Simulation summary

a regular Si-Si bond with added Cl near the interface of SiO2 on Si(001) (model 3), 1.6 Å into the Si from interface 1
functional: DFT (r2SCAN)
remark: one site in one model; shallow levels aren't counted; the passivant doesn't stay bonded at the defect; the defect moves or rebonds away from this site; its depth differs with its charge
stable charge state q for E$_F$ = E$_V$ (Si): 0.00 e
most stable charge state for a Fermi level at the Si conduction-band edge: -1 e